Q: What does HISS give for a (0 0 1) slab of ScTiNi (Pnma, #62) (14.7 Å thin film)?
A: The work function is 2.70 eV.

Q: What does optB88-vdW give for an Ir_Ru center in TaRuP (Pnma, #62) (site fraction 1/8)?
A: The DOS within ~0.4 eV of EF is 0.381 states/eV per atom.

Task: estimate the r2SCAN result for Y4Ir3Au (P4/mmm).
Answer: DOS within ~0.4 eV of EF 0.434 states/eV per atom

Q: What does PBEsol give for a (10-10) slab of YRuCo2Ga4 (R-3m, #166) (3.5 Å thin film)?
A: The DOS within ~0.2 eV of EF is 0.885 states/eV per atom, the degree of spin polarisation around EF is -33.97 % and the maximum local spin moment is 1.230 μ_B.

Q: What does HSEsol give for a (0 1 0) slab of SrCF (C2/m, #12) (8.1 Å thin film)?
A: The electron affinity χ is 0.95 eV.

Q: What does r2SCAN+D3(BJ)+SOC give for Ge substituting for Al (site 1 of 2) in Ga3Al2BAs6 (P1) (1 in 4) (remark: doubtful: it includes the strain energy of another functional's geometry)?
A: The ΔE_sub is 1.87 eV.

Q: What does r2SCAN+SOC give for a neutral Ga-on-Au antisite (5-fold site) in Ba2Au3AgGa4 (P-4m2) (30-atom cell, from the pure elements) (remark: doubtful: it includes the strain energy of another functional's geometry)?
A: The formation enthalpy is 0.38 eV.

Q: What does MACE-MPA-0 (machine-learned potential) give for Ru2P3N (Pm, #6)?
A: The formation energy from the elements is -0.25 eV atom⁻¹.

Q: What does HSE06 give for a neutral Cu_i center in CuNiIrS4 (Imma, #74) (periodic cell with 28 atoms)?
A: The DOS within ~0.4 eV of EF is 0.200 states/eV per atom.

Q: What does r2SCAN give for a neutral Pd-on-Ge antisite (next to 2 Ge, 1 Mo and 5 Pd) in MoPd2Ge3 (Pmc21) (24-atom cell)?
A: The DOS within ~0.4 eV of EF is 0.377 states/eV per atom.

Task: estimate the r2SCAN result for a (10-10) slab of Cu3Sn2Bi (P63/mmc, #194) (10.9 Å thin film).
Answer: work function 4.40 eV

Q: What does r2SCAN give for Ti2CoIn (P-1, #2)?
A: The V/N is 16.7 Å³/atom.

Task: estimate the PBEsol+DMFT result for L12 Ni3Ge (Pm-3m).
Answer: highest long-lived on-site d-electron moment in the paramagnetic (PM) phase 0.079 μ_B, largest instantaneous d-shell magnetic moment 1.004 μ_B and m*/m_band 1.555

Q: What does HSE06 give for the (001) surface of CaNiSi2 (Cmcm) (7.8 Å film)?
A: The calculated bandgap is 0.00 eV.

Q: What does OFR2 give for IrSnS4 (C2/m, #12)?
A: The DOS within ~0.2 eV of EF is 0.756 states/eV per atom.

Task: estimate the HSE06 result for As substituting for N (site 2 of 3) in Y2C3N6 (C2/m) (16.7% As).
Answer: cell parameter a 17.97 Å, unit-cell edge length b 3.788 Å, unit-cell parameter c 5.259 Å, mean distance between the dopant and the closest atom 1.792 Å and ΔV_atom/V_atom 26.54 %